rev-vdW-DF2 run on a-SiO2 (4.1 OH/nm²), band of the antisymmetric Si-O stretch of O bonded to two Si (one mode per cell) at the reacting site after the step O-H* + SiMe3(NC4H8) → O-SiMe2(NC4H8)* + CH4, cell area 1.5 nm² (remark: not checked against measurements; one small patch, and a learned potential made the glass; the product may have lower forms) finished: IR intensity per cell with the field normal to the surface = 240 km/mol
DFT (PBEsol) run on clean Si(111)-2×2 with adatoms, band of the twist of SiH2 bonded to two Si (mixed with the rock of SiH3 bonded to Si; one mode per cell) at the reacting site after the step Si2H6(g) → Si2H5* + H* (at an adatom and the nearest rest atom (bare Si and bare Si)), 1.5 nm² cell (remark: not checked against measurements; the product may have lower forms) finished: IR intensity per cell with the field normal to the surface = 11 km/mol